Calculated properties

compound; space group; case; functional; calculated band gap [eV]; experimental value
Al2Ga4O9; C2/m, #12; -; DFT-HSE06; 4.75; -
Al2SiSe; I-42d, #122; -; G0W0 with spin-orbit coupling; 2.05; -
GeSb4S7; P-3m1; -; DFT-HSE06; 0.82; -
SnZnCu2Se2S2; Fmm2, #42; -; r2SCAN+rVV10; 0.14; -
Ag4TiS4; I-42m; -; DFT-HSE06; 1.75; -
body-centered cubic niobium metal; -; spin-restricted; r2SCAN+D4; 0.00; Nb (Im-3m): band gap = 0 eV (a metal, no gap)
WBi7Sb24S48; Cm, #8; -; r2SCAN+rVV10; 0.43; -
Tl2AsSe; P4/mmm, #123; -; DFT-r2SCAN; 0.00; -